Simulation summary

At the rev-vdW-DF2 level, the reaction NH* → H* + N* on Ru(0001) precovered with 9.8 NH per nm² (1.02 nm² cell) (remark: the layer rearranges into a higher form than its reference, and a lower one may exist) shows a N-H bond length in the transition state (breaking bond) of 1.56 Å, an abs(ν_imag) at the TS, rigid slab of 989 1/cm, a net charge on the adsorbate at the saddle point (Bader partitioning) of -0.76 e and a zero-point energy contribution to the forward activation barrier of -0.17 eV.
At the r²SCAN+rVV10//rev-vdW-DF2 level, the reaction H2O* → OH* + H* on Si-terminated CoSi2(111) precovered with 16.1 Si per nm² (1.12 nm² cell) (remark: the same calculation in rev-vdW-DF2 missed its lab check on clean surfaces' barriers) shows a forward activation barrier from the adsorbed reactant of 0.13 eV, a reverse activation energy relative to the separately adsorbed products of 1.68 eV and a transition-state energy relative to the gas-phase reactant of -0.06 eV.
According to LC-ωPBE-D3(BJ)/SMD//B3LYP-D4, the aqueous oxidation of the Si-H bond of Si(GeH3)(OH)2-H (a cluster model of SiGe) by H2O2 (3 further explicit waters, etchant at 1 mol/L, multistep oxidation) (remark: this method missed its lab check) has a largest free energy barrier at 25 °C measured from the reactants or any preceding minimum of 142.4 kJ/mol and a log10 of the pseudo-first-order Eyring rate constant per bond in s⁻¹ at 25 °C and 1 mol/L etchant of -12.2.
According to r²SCAN+rVV10//rev-vdW-DF2, CH2OH* on the N-terminated ε-TaN(10-11) surface (remark: the same calculation in rev-vdW-DF2 missed its lab check) has an E_f [CH4(g)/H2O(g)/H2(g) reference] of -0.05 eV.
At the LC-ωPBE-D3(BJ)/SMD//B3LYP-D4 level, Ge–O bond cleavage in GeF3-OGe(OH)3 (a cluster model of GeO2) by HF together with H3O⁺ in aqueous solution (associative mechanism, 3 additional explicit waters, preformed etchant complex at 1 mol/L) (remark: this method missed its lab check) shows a G_rel of the product complex (25 °C, reference: infinitely separated reactants) of -29.6 kJ/mol.
According to DFT-PBEsol, a 6-atom nickel cluster supported on bare β-Si3N4(0001) (not reacted with the substrate) (remark: the same calculation in r2SCAN+rVV10 missed its lab check; the surface is metastable, as it has a lower form) has an energy of the heaped or upright form less the flat-lying form of 0.77 eV.
At the binary-encounter-Bethe (BEB) theory on Hartree-Fock orbitals with an ωB97M-V threshold level, gaseous MnF (name: manganese monofluoride) (remark: not checked against measurements; Hartree-Fock's electronic state may differ from DFT's) shows an electron-impact ionization rate constant (Maxwellian EEDF, T_e = 2 eV) of 3.2e-16 m³/s, an electron-impact ionization rate constant (Maxwellian EEDF, T_e = 3 eV) of 1.7e-15 m³/s, an electron-impact ionization rate constant (Maxwellian EEDF, T_e = 5 eV) of 8e-15 m³/s and an electron-impact ionization rate constant (Maxwellian EEDF, T_e = 10 eV) of 3.3e-14 m³/s.
According to DFT-HSE06, C_i in wurtzite AlN (P63mc) (spin-polarized, total moment 1 μB at charge state -1 and 0 μB at charge state -2, not the lowest-energy structure but a metastable one at charge state -2) has a mass-weighted atomic displacement between the relaxed -1 and -2 charge states of 2.13 amu^½ Å and a largest atomic displacement between the -1 and -2 charge states of 0.27 Å.